Calculated properties

- CaGaN (P4/nmm), dilute Cu solute: DFT (r2SCAN) (remark: it replaces Ga) heat of solution at saturation 0.81 eV, change of volume -2.4 Å³ per solute atom
- scheelite LuNbO4 (I41/a), O vacancy, in the growth that favours it most: r2SCAN with HSE06 band edges (remark: further charges may be stable) formation energy with Fermi level at valence band top (charge +2) -5.55 eV, formation energy with Fermi level at valence band top (charge +1) -2.24 eV, formation energy with Fermi level at valence band top (charge 0) 1.77 eV
- molybdenum sulfide selenide (P-3m1), nickel substitutional on molybdenum: r2SCAN+rVV10 with HSE06 band edges (remark: further charges may be stable) zero phonon line (electron capture at charge 0) 0.72 eV, relaxation energy (electron capture at charge 0) 0.07 eV, emission peak if radiative (electron capture at charge 0) 0.65 eV, emission width at 300 K (electron capture at charge 0) 0.14 eV
- B0.967Ga0.033P (P63mc), random alloy: DFT (r2SCAN) mean nearest neighbour distances (B–P) 1.97 Å, mean nearest neighbour distances (Ga–P) 2.21 Å
- indium(III) telluride (I41md), indium self-interstitial: DD-RSH-CAM (remark: further charges may be stable) transition level above valence band (+3/+2) 0.16 eV, transition level below conduction band (+3/+2) 2.15 eV, transition level above valence band (+2/+1) 0.25 eV, transition level below conduction band (+2/+1) 2.06 eV, transition level above valence band (+1/0) 2.24 eV, transition level below conduction band (+1/0) 0.07 eV
- TaVO5(101) surface (Pnma), terminated by half a plane of O, with Ta beneath, from the bulk band edges: hybrid DFT (HSE06) ionization energy 9.98 eV
- SrHg2O2Cl2 (P21/c), interstitial hydrogen atom: r2SCAN with HSE06 band edges (remark: further charges may be stable) unpaired electrons (charge +1) 0.00, unpaired electrons (charge 0) 1
- VCrB3(131) surface (Cmcm), B-terminated, with CrB2 beneath: DFT (r2SCAN) moment within spheres of topmost atoms (Cr) 1.91 μB